Calculated properties

Crystal; Symmetry; experiment; Method; Result
Bi2TlRbO4; C2; -; DFT-PBE; "density 6.912 g/cm³; mean distance to the nearest neighbour 2.285 Å; lattice constant a 7.869 Å; lattice constant b 9.734 Å; lattice constant c 5.958 Å; β of the conventional cell 125.6 °"
CdMgGe2O4; P4mm; -; DFT-r2SCAN; "density 4.789 g/cm³; mean distance to the nearest neighbour 2.025 Å; lattice constant a 3.650 Å; lattice constant c 9.002 Å; mean distance from the Ge site to its 4 nearest neighbours 1.992 Å"
BaO2; Cmmm; BaO2 (tetragonal, I4/mmm): density = 5.43 g/cm³; DFT-PBEsol; "density 5.701 g/cm³; mean distance to the nearest neighbour 1.909 Å; lattice constant a 3.883 Å; lattice constant b 7.182 Å; lattice constant c 3.537 Å; shortest distance from Ba to another atom 2.731 Å"
MoTaS2Te2; P-6m2; -; PBE+D3(BJ); "density 7.857 g/cm³; mean distance to the nearest neighbour 2.593 Å; lattice constant a 3.365 Å; lattice constant c 12.85 Å; mean distance from the Ta site to its 6 nearest neighbours 2.483 Å"